Simulation summary

Ti3SiC, thin film exposing the (001) face, thickness ≈ 12 Å, indices referred to the ordered cell, Ta substituted for the outermost Ti by BEEF-vdW => computed band gap 0.0 eV
LiH3Se2O6 (Pc, No. 7), neutral O-site vacancy (site 4 of 6), 48 atoms/cell by HSE06 => computed widest gap near the Fermi level 5.638 eV, computed gap between filled and empty levels 5.638 eV; vs expt.: undoped LiH3Se2O6 (Pc): optical gap 4.9 eV (single crystal, 293 K, optical absorption edge)
CeGa2 (P6/mmm), (11-20) surface, 4.2 Å film by vdW-DF2 => density of states within about 0.2 eV of the Fermi level 2.809 states/eV per atom, spin polarisation near the Fermi level 62.90 %, largest spin moment on one atom 1.039 μB
InAlI4 (P21/m), neutral I vacancy (site 1 of 6), 24-atom cell by LDA => net spin moment of the cell 1.004 μB, largest spin moment on one atom 0.127 μB
MgCu2SiSe4 (Pmn2_1, No. 31), Sn substituting for Se (site 1 of 3), Sn doping level: 6.25% by r²SCAN => lattice constant a 7.774 Å, lattice constant b 6.950 Å, lattice constant c 6.600 Å, mean distance from the doped site to its 4 nearest neighbours 2.618 Å, change in volume per atom 1.447 %
(010) Sc3Hf2NbN6 surface (C2/m, No. 12), 14.1 Å slab by r2SCAN+D3(BJ) (remark: doubtful: it includes the strain energy of another functional's geometry) => surface energy 3.4 J/m2
MgPb3Se2Te2 (R3m, No. 160), neutral Pb antisite on the Te site (next to 6 Pb), pure-element reservoirs, 32-atom supercell by MACE-MPA-0 (machine-learned potential) => defect formation energy 1.9 eV
Cd4HgS3Te2 (Cm, No. 8) by Stillinger-Weber (force field) => lowest optical phonon at the zone centre (negative if imaginary) 51.65 cm⁻¹
Ta2W4CN5 (P3m1), neutral C vacancy, 48-atom cell by optB88-vdW => density of states within about 0.4 eV of the Fermi level 0.338 states/eV per atom
La2Ir4AsP3 (P-4m2, No. 115), Pb substituting for As, 1/4 substitution by HISS => density of states within about 0.4 eV of the Fermi level 0.291 states/eV per atom
Mg3Ru2Ga3 (P-62m, No. 189), neutral Ru-site vacancy, 24 atoms/cell by BLYP => density of states within about 0.4 eV of the Fermi level 0.448 states/eV per atom
Zn2Se3O (Pn-3m, No. 224) by r²SCAN => energy of formation 0.1 eV/atom
MgTe (F-43m, No. 216), Bi substituting for Mg, 1/16 substitution by SCAN+rVV10 => substitution energy 3.7 eV
Ti3InN (Cmmm, No. 65), B substituting for N, 1/6 substitution by HSE06 => density of states within about 0.4 eV of the Fermi level 0.469 states/eV per atom
ZnMoN2 (P63/mmc) by GGA-PBEsol => elastic constant C33 479.5 GPa, elastic constant C44 61.46 GPa, Poisson's ratio (Hill average) 0.318, longitudinal speed of sound in a polycrystal 7.247 km/s, transverse speed of sound in a polycrystal 3.744 km/s, elastic Debye temperature 586.2 K
Ga5AlN3P3 (Cm, No. 8), neutral H in an interstitial position, 36 atoms/cell by HSE06 => computed widest gap near the Fermi level 0.866 eV, computed gap between filled and empty levels 0.000 eV